Q: What does G0W0@ωB97X-D3(BJ)//ωB97X-D3(BJ) give for gaseous Ir(C5Me5)(C2H4) (name: (ethylene)(pentamethylcyclopentadienyl)iridium) (remark: not checked against measurements)?
A: The binding energy of the occupied level numbered 1 from the HOMO, degenerate sets counted once is 6.6 eV, the binding energy of the occupied level numbered 2 from the HOMO, degenerate sets counted once is 7.2 eV, the binding energy of the occupied level numbered 3 from the HOMO, degenerate sets counted once is 7.6 eV, the binding energy of the occupied level numbered 4 from the HOMO, degenerate sets counted once is 7.8 eV, the binding energy of the occupied level numbered 5 from the HOMO, degenerate sets counted once is 9.1 eV and the binding energy of the occupied level numbered 6 from the HOMO, degenerate sets counted once is 9.9 eV.

Task: estimate the DFT-HSE06 result for a Li$_{\mathrm{Ga}}$-In$_{\mathrm{Ga}}$ pair in hexagonal GaN (charge -1, spin 1/2, about Cs symmetry, nucleus: Ga with 4 N at 1.93 to 1.97 Å, 1.94 Å from the atom with the most spin).
Answer: ⁶⁹Ga quadrupole coupling constant 15.7 MHz, EFG asymmetry parameter η 0.37, Voronoi spin population of the atom -0.007 electrons, site-projected net spin of s character (PAW sphere) -0.005 electrons, net p-electron spin within the atom's projector augmented-wave sphere -0.011 electrons and N$_d$↑ − N$_d$↓ in the atom's PAW sphere 0.007 electrons